[r2SCAN+rVV10] rhombohedral Na4SrAs2 in R-3m, No. 166: lowest zone-center optical phonon frequency = 79 cm⁻¹, frequency of the highest optical mode at the Γ point (LO–TO splitting included) = 249 cm⁻¹
[r2SCAN+rVV10] orthorhombic Mg(BF4)F in Cmc21, No. 36: lowest zone-center optical phonon frequency = 40 cm⁻¹, frequency of the highest optical mode at the Γ point (LO–TO splitting included) = 1177 cm⁻¹